DFT results

HSE06 run on intermetallic NiAl5(110) slab (space group P4/mmm), 3.9 Å thick finished: computed band gap = 0.00 eV
r2SCAN run on Ag8Cu (space group P-31m), (0001) surface, 20.8 Å film finished: computed band gap = 0.00 eV